First-principles data

With r2SCAN+rVV10 with HSE06 band edges, we obtain for P4/nmm SmSF(001) on Fd-3m Ge(110), fit 2 (remark: 4f levels left out) a valence offset (film less substrate) of -2.44 eV and a conduction offset (film less substrate) of -1.07 eV. Calculations on TeO<sub>2</sub> (101) deposited on RuAl<sub>2</sub> (111), lattice match 3 with r2SCAN+rVV10 with HSE06 band edges yield a valence offset (film less substrate) of -3.04 eV and a conduction offset (film less substrate) of 0.496 eV.